First-principles data

When NaLiTe (P-62m) is calculated with SevenNet-0 (machine-learned potential), the formation enthalpy is -0.99 eV/atom. We ran LDA on Sc3SeS2 (Immm) (remark: doubtful: it includes the strain energy of another functional's geometry) and found that its formation enthalpy is -2.05 eV/atom. We ran LDA on a sheet of SbSeCl (C2/m) (1 layer) (remark: doubtful: it includes the strain energy of another functional's geometry) and found that its formation enthalpy is -0.54 eV/atom. We ran MACE-MPA-0 (machine-learned potential) on TaNbRu3Co3 (P-4m2) and found that its formation enthalpy is -0.17 eV/atom.